Simulation summary

HfSnS3Se (P3m1)
functional: rVV10
formation energy: -0.99 eV per atom

ScGe2TaO6 (Fm-3m)
functional: DFT-PBE
lattice constant a: 8.046 Å
density: 5.957 g/cm³
mean distance to the nearest neighbour: 2.154 Å
shortest distance from Ta to its first shell of neighbours: 1.971 Å
longest distance from Ta to its first shell of neighbours: 1.971 Å

ilmenite-type CdSnO3
functional: DFT (r2SCAN)
energy relative to the R3m structure: -271.1 meV/atom

HgCd3S2Se2 (P3m1)
functional: GW (G0W0 from PBEsol)
calculated smallest direct gap: 0.755 eV

monoclinic ZrO2 (P2_1/c)
functional: AM05
electron effective mass: 1.41 electron masses

ZnSnO3 (R3c), (0001) in-plane biaxial strain of -3.6%
functional: PET-OMAD-S (machine-learned potential)
volume: 10.9 Å³ per atom

Nb4TaN5 (P-6m2), +2% uniaxial strain parallel to [0001]
functional: DFT-PBEsol
lattice constant a: 2.922 Å
lattice constant c: 14.59 Å
density: 9.586 g/cm³
mean distance to the nearest neighbour: 2.228 Å
shortest distance from N to its first shell of neighbours: 2.226 Å
longest distance from N to its first shell of neighbours: 2.237 Å

Mn2PAs (Pmc21), +1.5% biaxial strain in the (001) plane, other dimensions held
functional: DFT-PBE
magnetic moment: 0.80 μB per atom

FeNi5 (P-3m1), P = 8 GPa
functional: DFT-PBE
magnetic moment: 0.93 μB per atom

B3PAs2 (Imm2), (100) in-plane biaxial strain of +0.8%
functional: DFT-PBEsol
remark: without LO-TO splitting
highest zone-center phonon: 759 cm⁻¹

InBGaAl2As5 (R3m)
functional: PET-OMAD-S (machine-learned potential)
lowest optical phonon at the zone centre (negative if imaginary): 35.42 cm⁻¹

Ni3Cu3Sn2 (Pm), at 10 GPa
functional: DFT-PBEsol
calculated band gap: 0.00 eV

Li4Fe4As3Bi (P4mm), -0.8% uniaxial strain parallel to [001]
functional: DFT-PBEsol
magnetic moment: 0.11 μB per atom

antifluorite Na2S (Fm-3m), +1% biaxial strain in the (001) plane
functional: DFT-PBE
energy relative to the unstrained cell: 0.491 meV/atom
mean in-plane stress, positive in tension: 0.597 GPa

Zr5C2N3 (R-3m), (0001) in-plane biaxial strain of -2.25%
functional: DFT-PBE
calculated band gap: 0.00 eV

InGaAl2N4 (P-6m2), P = 4 GPa
functional: DFT-PBEsol
electron effective mass: 0.18 electron masses